First-principles data

vdW-DF2 gives a (001)-oriented film of Ir2 Mo1 (approximately 11 Å in thickness, {0001}-oriented with respect to the parent hexagonal axes) a WF of 4.7 eV.
DFT (r2SCAN) gives ordered Hg0.75Zn0.25Te [Amm2] an a of 4.557 Å, a b lattice parameter of 9.135 Å and a lattice parameter c of 12.94 Å.
DFT (r2SCAN) predicts that ordered Hf0.5Ti0.5S0.5Se1.5 [Pm] (remark: doubtful: it includes the strain energy of another functional's geometry) has a ΔHf of -1.5 eV/atom.
DFT (r2SCAN) gives the In_{Mg} defect (3-fold site) in Ba6 Mg7 [R-3m] (substitution level 1/14) an a of 6.805 Å, a lattice parameter c of 37.80 Å, an average distance from the dopant site to its 3 nearest neighbors of 3.194 Å and a relative change in volume per atom of -1.013 %.
v2-sregTM gives Ag1 Cu3 Sb4 Sr2 [P-4m2] an electronic density of states near the Fermi level (within about 0.4 eV) of 0.305 states/eV per atom.
In experiments on Al3 Hf1 (I4/mmm), the band gap is 0 eV (metallic, no gap). DFT (PBEsol) predicts that Al3 Hf1 [Fmmm] has a calculated band-gap energy of 0.0 eV.
mBEEF gives Pt2 Sn3 [R-3c] (remark: doubtful: it includes the strain energy of another functional's geometry) a ΔHf of -0.5 eV/atom.
HSEsol gives the Ir_{Pt} defect in Al1 Pd1 Pt2 [P4/mbm] (substitution level 1/16) an electronic density of states near the Fermi level (within about 0.4 eV) of 0.355 states/eV per atom.
DFT (PBEsol) predicts that ordered InP0.5As0.5 [Pca21] has a Debye temperature derived from elastic moduli of 263.4 K.
r2SCAN+rVV10 gives the (11-20) surface of La2 Lu1 O6 Sc1 [P3m1] (7.4 Å slab) a calculated band-gap energy of 3.3 eV.
DFT (r2SCAN) predicts that the V_{Pt}^{0} defect (site 1 of 4) in Ag1 Pt9 Ta2 [P4/mmm] (24-atom supercell) has an avg. 1NN radial relaxation around the defect (+ outward, − inward) of -0.002 Å and a max. displacement of host atoms of 0.032 Å.
r2SCAN+SOC gives the (10-10) surface of MnIr3Al2 [P-3m1] (3.7 Å film) a calculated band-gap energy of 0.0 eV.
DFT (PBEsol) gives the (11-20) surface of Mo2 N4 Ti1 V1 [P-6m2] (7.0 Å slab) a surface energy γ of 3.0 J m-2.
SCAN+rVV10 gives I2 O4 Pb3 Te1 [Amm2] a calculated Eg (direct) of 2.384 eV.
PET-OMat-S (machine-learned potential) gives the V_{Zr}^{0} defect in Ba2 Ge1 O6 Zr1 [Fm-3m] (40-atom cell, chemical potentials of the pure elements) a ΔEf of 13.8 eV.
DFT (PBEsol) predicts that the (101) surface of KTlSe2 [I4/mcm] (13.2 Å film) has a calculated band-gap energy of 1.2 eV.
MS0 predicts that the Si_{i}^{0} defect in Ca2 Ni1 Pt3 Si4 [P-4m2] (30-atom cell, chemical potentials of the pure elements) (remark: doubtful: it includes the strain energy of another functional's geometry) has a ΔEf of 1.7 eV.
hybrid DFT (HSE06) gives Ag1 Ga1 Hg2 S2 Se2 [Fmm2] an atomic volume of 26 Å3/atom.
DFT (r2SCAN) gives the Te_{P} defect in As1 In4 N2 P1 [P3m1] (substitution level 1/4) a substitution energy E_sub of 0.7 eV.
r2SCAN+rVV10 predicts that the (11-20) surface of Au1 Co1 S2 [P63/mmc] (8.3 Å slab) has an E_vac − E_VBM of 5.7 eV.
r2SCAN+SOC gives the (010) surface of C5 Hf1 Nb2 Ta2 [C2/m] (9.0 Å slab) an electronic density of states near the Fermi level (within about 0.2 eV) of 0.287 states/eV per atom.
DFT (r2SCAN) gives Cu substituting for Al (3-fold site) in Mg3FeAl9Si5 [P-62m] (1 in 18) a substitution energy E_sub of 0.3 eV.
DFT (r2SCAN) predicts that the O_{N} defect (site 2 of 2) in Al4 C1 N3 Ti8 [P-3m1] (11.1% O substitution) has an electronic density of states near the Fermi level (within about 0.4 eV) of 0.422 states/eV per atom.
DFT (r2SCAN) predicts that Ge2 Ir1 Mg4 Rh1 [P-6m2] (remark: doubtful) has an electronic density of states near the Fermi level (within about 0.4 eV) of 0.257 states/eV per atom.
MS1 predicts that the (110) surface of Mg2 O7 V2 [C2/m] (5.0 Å slab) has a CBM depth below vacuum of 4.4 eV.
AM05 gives the Pb_{Fe} defect (next to 8 Fe) in Fe11 Si5 [Pm-3m] (substitution level 1/22) (remark: doubtful: it includes the strain energy of another functional's geometry) a substitution energy E_sub of 3.8 eV.
DFT (PBEsol) predicts that a (100)-oriented film of B2 Fe4 Nb1 (around 8 Å in thickness, indices relative to the ordered structure's axes, outermost Fe exchanged for Co) has a total magnetic moment per atom of 0.3 Bohr magnetons per atom.
DFT (PBEsol) predicts that Cl6 K2 Na1 U1 [Fm-3m] has a highest Γ-point phonon frequency of the simulation cell of 288.8 cm-1 and a highest spin magnetic moment among all atomic sites of 2.613 Bohr magnetons.
HSE12 predicts that the (11-20) surface of B4 Sc1 V1 [P6/mmm] (6.0 Å slab) has a calculated band-gap energy of 0.0 eV.
PET-OMat-S (machine-learned potential) predicts that Ge substituting for Si in Sr3SiO [Pnma] (1 in 8) has a substitution energy E_sub of -0.5 eV.
DFT (r2SCAN) gives Al2 In4 N3 P3 [Cm] an electronic density of states near the Fermi level (within about 0.4 eV) of 0.089 states/eV per atom.
vdW-DF2 predicts that the (100) surface of Ca4 N1 Pd2 [I4/mmm] (11.7 Å slab) (remark: doubtful: the k-mesh, or the interpolation on it, may be too coarse) has an electronic density of states near the Fermi level (within about 0.2 eV) of 0.439 states/eV per atom.